First-principles data

Compound  Symmetry  Case  Method  Remark  Result
clean w-ZnO(10-10)  -  ligand transfer O* + TaF5 → O-TaF4* + F*, which hands F to a top Zn atom (originally bonded to 3 O), 1.34 nm² supercell  RPBE//r2SCAN+rVV10  not checked against measurements  binding energy of the reactant on the surface before reaction (negative if bound) -1.20 eV; reaction energy referenced to the separated reactants -0.53 eV; ΔE_rxn (separated reactants → product, most favourable site found) -0.96 eV
dissociation of adsorbed WCl₅ into WCl₄* and Cl* on Si-terminated WSi₂(112) (tetragonal phase) bearing 3.2 N(CH₃)₂ per nm²  -  supercell area of 1.24 nm²  harmonic transition-state theory on RPBE//rev-vdW-DF2  only an estimate, as no saddle converged; may be too fast, as any rise to the separated fragments isn't counted  log10 of the reactive sticking coefficient at 300 °C, neglecting site blocking by the layer -15.3
surface step CpIr(cod)* → CpIr(cyclo[CCH₂CH₂CHCHCH₂CH₂CH])* + H* on the Ir(211) surface  -  cod: 1,5-cyclooctadiene  rev-vdW-DF2  this method missed its lab check; the barrier may be far too high, as the path may not begin at the reactant's lowest pose  energy of the activated complex relative to the reactant in the gas phase -2.93 eV
yttrium-doped HfO₂ in the polar Pca2_1 phase, Y on 12.5% of cation sites with compensating V_O on 3.12% of O sites  -  (001) film, in-plane biaxial strain -2%, a single quasi-random Hf₂₈Y₄O₆₂ configuration, best (lowest) unconstrained path found for reversing P in 32 f.u.  HSE06 on r2SCAN+rVV10 geometries  not checked against measurements  energy barrier to polarisation reversal, ΔEb 35.4 meV per formula unit
germanium  -  N_Ge-Al_Ge pair, at the measured lattice, charge 0, C3v symmetry, local vibrational mode: the highest of 4, shared by the defect's N and Al  PBEsol  -  harmonic frequency calculated in the 64-atom host supercell with one k-point 504 cm⁻¹
B diffusion along the Σ13 (31-40)[0001] symmetric tilt grain boundary in hcp Ru  -  -  PBEsol  the same calculation in r2SCAN missed its lab check  interstitial B Em ∥ [0001] 1.26 eV; interstitial B Em ∥ [5-720] 2.58 eV
adsorbate-free Si(111)-2×2 with adatoms  -  reaction Si3H8(g) → SiH(SiH3)2* + H* (dissociative adsorption; SiH(SiH3)2 goes to the Si adatom and H to the Si rest atom) at an adatom and the nearest rest atom (bare Si and bare Si), cell area 1.54 nm²  r2SCAN+rVV10  this method missed its lab check on barriers  E_act (adsorbed reactants → TS) 0.56 eV; ΔETS (vs. separated reactants) 0.14 eV; reverse barrier 2.33 eV; overall Ea (max. rise from any state to a later state) 0.56 eV
Fe4 cluster on Cu(111)  -  energetically preferred 3D or upright adsorption geometry  r2SCAN+rVV10  -  d_min(Fe-Fe) in the cluster 2.33 angstrom; minimum distance to surface Cu atoms 2.47 angstrom; cluster charge by Bader (QTAIM) partitioning 0.74 e; cluster-projected net spin moment, Hirshfeld scheme 13.0 μB; cluster adhesion energy referenced to the unrelaxed gas-phase cluster in its supported shape (positive means bound) 6.30 eV
adsorbed MoF₆ on rutile SnO₂(110) after fluorination to 4.7 terminal plus 4.7 bridging F per nm²  -  not dissociated, surface concentration 0.78E14 cm-2  ωB97M-V//r2SCAN+rVV10  not checked against measurements; depends on the slab's thickness  energy of adsorption, negative when adsorption is favorable -0.36 eV
Si2CN4  Aea2  B on Si's site  r2SCAN with HSE06 band edges + a polaron self-interaction correction  such peaks were too low in GaN; this method missed its lab check on levels  vertical emission energy for radiative electron capture by the 0 state 2.41 eV
InGaZnO₄ quenched into the amorphous state at 270 K ps⁻¹  -  O atom (bonded to 1 In, 1 Ga and 2 Zn; to 1 In, 1 Ga and 1 Zn without the defect; 2.52 Å from the defect) at an O vacancy with one H 3.0 Å away (charge -1; as H on metal; the missing O was bonded to 1 In, 1 Ga and 1 Zn; the metals nearest to the vacant site are Zn at 1.6 Å, In at 2.0 Å, Ga at 2.5 Å, Zn at 3.1 Å and Zn at 3.5 Å)  r²SCAN  such values missed their lab check; a learned potential made the glass; it may ionize in a larger cell; metals trap two of the electrons, and in HSE06 such forms are almost never as stable as charge +1; includes a lasting rearrangement of the glass  NQCC C_Q for ¹⁷O -2.10 MHz; EFG asymmetry parameter η 0.34
polar Pca2₁ phase of Hf₀.₅Zr₀.₅O₂ with 12.5 cat.% Gd and F on 6.25% of anion sites  -  zero external stress, random alloy modelled by one Hf₁₄Zr₁₄Gd₄O₆₀F₄ SQS  HSE06 on r2SCAN+rVV10 geometries  not checked against measurements; 4f levels left out  calculated E_gap (counting any defect levels) 5.7 eV
MoCl₅ adsorbed on an α-cristobalite SiO₂(101) slab carrying 4.9 Si-CH₃ per nm²  -  coverage 0.61 per nm², reacted: split into MoCH3Cl4 (with CH3 from the surface, unbound) and Cl (on Si), 1 Mo-Cl bond opened  rev-vdW-DF2//r2SCAN+rVV10  not checked against measurements; other products may be lower  reactive adsorption energy E_ads vs. gas-phase adsorbate (more negative = stronger binding) -0.26 eV
the reaction RhCp(CO)2* → RhCp(CO)* + CO* on Rh(211) precovered with 7.9 NH per nm²  -  1.78 nm² cell  harmonic transition-state theory on r2SCAN+rVV10//rev-vdW-DF2  the same calculation in rev-vdW-DF2 missed its lab check on clean surfaces' barriers; the barrier may be too high, as the path starts above the reactants' lowest state; the slab's lower magnetic state isn't used; may be too fast, as any rise to the separated fragments isn't counted  log10 of the reactive sticking coefficient at 300 °C, neglecting site blocking by the layer 0.0
indium(III) phosphide  -  O_P-N_P pair, charge +1, Cs symmetry, local vibrational mode: the 3rd highest of 6, shared by the defect's N and O  PBEsol at r2SCAN's lattice  the structure may be metastable in r2SCAN  harmonic frequency calculated in the 64-atom host supercell with one k-point 388 cm⁻¹
SiH3CH3 adsorbed on Si-terminated TaSi2(10-12) precovered with 7.9 Br per nm²  -  1.53 nm² cell  optB88-vdW//rev-vdW-DF2  the layer has a lower arrangement that the search missed; may include a further rebuilding of the surface; a rough estimate, and no saddle; the path's top lies elsewhere  penetration energy of the molecule through the preadsorbed layer vs. gas phase 1.08 eV
bare (0001)-oriented β-Si₃N₄ surface  -  Hf atom (bonded to 3 N and C, and to 3 N of the surface) of intact adsorbed HfCp(NMe2)3, areal coverage of 0.67 per square nanometer  r2SCAN ΔSCF on r2SCAN+rVV10 geometries  not checked against measurements; the surface is metastable, as it has a lower form; partly dissociated, with a bond stretched by over 18%; at best metastable, as a reacted form is lower; less sure, as electrons probably drifted into a level that the hole pulls down; less sure for a transition metal in a compound  hafnium 4f7/2 binding energy minus that of hafnium bonded to 3 nitrogen and 5 carbon atoms in gaseous HfCp(NMe2)3 1.78 eV; final-state (screening) part of the Hf 4f7/2 shift (relative to Hf bonded to 3 N and 5 C in gaseous HfCp(NMe2)3) -1.22 eV
hydroxylated (001) face of monoclinic-phase ZrO₂ bearing 7.5 bridging OH groups per square nanometer  -  N atom (in C12H29N3Ta; bonded to 2 C and Ta) of the adsorbed product of the step O-H* + Ta(NtBu)(NEt2)3 → O-Ta(NtBu)(NEt2)2* + HNEt2, areal coverage of 0.93 per square nanometer  r2SCAN ΔSCF on r2SCAN+rVV10 geometries  its lab check passed, but had no case like this; the product may have lower forms  binding energy Eb of the nitrogen 1s level with respect to the vacuum level of the surface without adsorbates (calibrated to one measured line) 402.40 eV
amorphous indium gallium oxide with an atomic In:Ga ratio of 1:5  -  O atom (bonded to 3 Ga; 3.98 Å from the defect) at an O vacancy holding one H (charge +1; as H on metal; the missing O was bonded to 3 Ga; nearest metals Ga at 1.7 Å, Ga at 2.1 Å, Ga at 2.2 Å, Ga at 3.4 Å and Ga at 3.6 Å)  r²SCAN  not checked against measurements; a learned potential made the glass; the structure isn't a minimum in HSE06; without the cell's charged background, about 0.2 eV higher per unit of positive charge; with the core hole its sign may differ  initial-state O 1s core-level shift (CLS) from the mean O binding energy in the defect-free film 0.44 eV; defect-induced initial-state shift in the O 1s binding energy of the same atom 0.03 eV
reaction ScCp2Cl* → ScCpCl* + (Cp)* on Sc/Si-terminated ScSi(010) (axes c < a < b)  -  -  rev-vdW-DF2  DFT didn't follow the whole path  r(Sc···C) of the scissile bond in the transition structure 2.54 angstrom; magnitude of the TS imaginary frequency with the slab atoms held fixed 66 cm⁻¹; Q_ads^TS (Bader, net) -0.79 e; ZPE(TS) − ZPE(reactant state) -0.04 eV
clean InAs(110)  -  neutral Zn atom on In's site, 1.57 nm² cell  r2SCAN+rVV10  -  bond-averaged d(Zn–host) for Zn in the surface atomic layer 2.43 angstrom; ⟨d(Zn–host)⟩ for Zn in atomic layer 2 2.50 angstrom; mean distance from Zn in the third atomic layer to its bonded host neighbours 2.48 angstrom; average bond length between Zn and its host neighbors in the fourth atomic layer 2.48 angstrom; average bond length between a Zn atom in the sixth atomic layer and its host neighbors 2.48 angstrom
amorphous InGaZnO_x (In/Ga/Zn molar ratio 4/2/3)  -  hydroxyl's O at interstitial H (charge +1)  r2SCAN with half a core hole  such values missed their lab check; a learned potential made the glass; some sites aren't minima in HSE06; some sites include a lasting rearrangement of the glass  onset energy E_onset of the O K absorption edge at 0.25 Mb (average of 24 site values, 1 eV broadening, calibrated against the measured ZnO peak) 533.38 eV; O K-edge onset (σ = 0.25 Mb, 1 eV broadening, calibrated to expt. ZnO peak, min. of 24 sites) 532.40 eV; upper end of the range of oxygen K-edge onsets across 24 sites (defined at 0.25 Mb, 1 eV spectral broadening, energy axis calibrated with the measured ZnO peak) 534.17 eV; 1σ dispersion in the onset position of the oxygen K absorption edge over 24 sites 0.40 eV; mean O K-edge onset energy of the 6 sites coordinated by 2 In and 1 Zn (at a cross section of 0.25 Mb, 1 eV broadening, aligned to the experimental ZnO peak) 533.20 eV; O K-edge XAS onset energy averaged over the 4 sites coordinated by 3 In (at a cross section of 0.25 Mb, broadened by 1 eV, aligned to the experimental ZnO peak) 533.27 eV
GaMe3 adsorbed on bare monoclinic WO3(001)  -  not dissociated, surface concentration 0.92E14 cm-2  r2SCAN+rVV10  at best metastable, as a reacted form is lower in r2SCAN+rVV10  q_ads (Bader, net) 0.09 e; VL shift upon adsorption -0.04 eV
amorphous indium zinc oxide with an atomic In:Zn ratio of 1:3  -  O atom (bonded to 3 In and 2 Zn; 3.06 Å from the defect) at an O vacancy holding one H (charge -1; as H on metal; the missing O was bonded to 1 In and 3 Zn; nearest metals Zn at 1.9 Å, Zn at 2.1 Å, Zn at 2.1 Å, In at 2.2 Å and Zn at 3.1 Å)  r²SCAN  such values missed their lab check; a learned potential made the glass; it may ionize in a larger cell; metals trap two of the electrons, and in HSE06 such forms are almost never as stable as charge +1  NQCC C_Q for ¹⁷O 1.77 MHz; EFG asymmetry parameter η 0.22